The reaction O-GaMe2* + O → O-GaMe(CH2)* + OH (hydrogen abstraction by a radical; following O-H* + GaMe3 → O-GaMe2* + CH4; the grafted Ga is bonded to one O and one OH of the surface) on α-cristobalite SiO2(101) surface with 4.9 single silanol groups/nm² (1.63 nm² cell) was studied in RPBE//r2SCAN+rVV10 (remark: not checked against measurements), where its activation barrier (from the adsorbed state) equals 0.15 eV, its transition-state energy (relative to the separated reactants) equals -0.14 eV, its reverse barrier (from the adsorbed products) equals -0.08 eV and its overall barrier (largest rise from any state to a later one, desorption included) equals 0.22 eV.
Within rev-vdW-DF2//r2SCAN+rVV10, the etch step H2O2(g) → H2O (near the surface, with no covalent bond to it) + O (on its neighbour Si and the site's own Si), with the surface's Si-Si (the named bond) parted (the first reaction of H2O2 near the Si-Si back bond of (*Si)2Si(OH)2; once the site has reacted with 1 H2O) on Si(111) whose top-layer Si atoms each carry one H (1.15 nm² cell) (remark: r2SCAN+rVV10 missed its lab check on barriers; another bond may react more easily) is found to have an activation barrier (from the adsorbed state) of 0.59 eV, a transition-state energy (relative to the separated reactants) of 0.08 eV and a reverse barrier of 5.28 eV.